With r²SCAN, we obtain for Ba$_\text{Cs}$ in tetragonal CsO$_2$ (1 out of 8) a near-Fermi-level density of states (DOS, window half-width ≈ 0.4 eV) of 1.354 states/eV per atom.
Calculations on Au$_\text{Ni}$ (site 2 of 2) in In$_8$CuAgNi$_2$ (P422, #89) (1 out of 4) with MACE-MPA-0 (machine-learned potential) yield a substitutional energy of -0.08 eV.
Calculations on In$_\text{Ga}$ in GaZnAu$_2$Sr (I-4m2, #119) (1 out of 5) with AM05 yield a near-Fermi-level density of states (DOS, window half-width ≈ 0.4 eV) of 0.457 states/eV per atom.
With r²SCAN, we obtain for a neutral La vacancy in SrLaTi2O6 (I-42m) (40-atom cell, from the pure elements) a defect formation enthalpy ΔH$_f$ of 3.60 eV.
With HISS, we obtain for the HfAsP(100) surface (P4/nmm, #129) (d$_{slab}$ = 3.6 Å) an ionization energy of 5.61 eV.
With r²SCAN, we obtain for Sr2SnRuO6 (C2/m) a volumetric mass density of 6.360 g cm⁻³, a mean distance to the closest neighbouring atom of 2.104 Å, a cell parameter a of 9.792 Å, a lattice constant b of 5.619 Å, a lattice parameter c of 5.711 Å and a β angle of the conventional unit cell of 125.3 deg.
Calculations on Hg$_\text{Al}$ in Al$_2$InSc$_3$N$_6$ (Pmmm, #47) (1 out of 8) with mBEEF (remark: doubtful) yield a total spin magnetic moment of the cell of 0.950 μ_B.
With HSEsol, we obtain for ZrCdF$_6$ (Fm-3m, #225) a calculated widest gap in the density of states around E$_F$ of 8.160 eV and a calculated energy gap between occupied and unoccupied states of 8.160 eV.
With r²SCAN, we obtain for In6P5As (C2) a formation enthalpy of -0.38 eV atom⁻¹.
With PET-OMAD-S (machine-learned potential), we obtain for the Al$_3$CuPd$_4$(110) surface (P4/mmm, #123) (d$_{slab}$ = 10.7 Å) a specific surface energy of 1.31 J m⁻².
Calculations on Ga$_\text{Ir}$ (site 1 of 2) in IrNb (Pmma, #51) (1 out of 12) with r²SCAN yield a substitutional energy of 0.49 eV.
Calculations on Se$_\text{Sb}$ in Al$_8$PAs$_6$Sb (Pmm2, #25) (1 out of 4) with PET-OMat-S (machine-learned potential) yield a substitutional energy of -1.21 eV.
Calculations on v$_\text{Pd}^{0}$ in Au$_2$Pd$_2$V (I4/mmm, #139) (25-atom simulation cell) with PBEsol yield a near-Fermi-level density of states (DOS, window half-width ≈ 0.4 eV) of 0.793 states/eV per atom.
With HSE06, we obtain for W$_\text{Ti}$ in Ti$_2$Si$_3$ (P6$_3$/mmc, #194) (1 out of 16) a near-Fermi-level density of states (DOS, window half-width ≈ 0.4 eV) of 0.405 states/eV per atom.
Calculations on P substituting for Se (site 1 of 2) in CdSe (Pmmn) (1 in 12) with r²SCAN+rVV10 (remark: doubtful) yield a total spin magnetic moment of the cell of 0.337 μ_B and a highest spin magnetic moment among all atomic sites of 0.087 μ_B.
With SOGGA11, we obtain for V$_\text{Sn}^{0}$ (site 1 of 3) in ordered Sn$_{0.25}$Si$_{0.75}$ (P3m1, #156) (silicon-rich, 36 atoms/cell) (remark: doubtful: it includes the strain energy of another functional's geometry) a defect formation enthalpy ΔH$_f$ of 2.13 eV.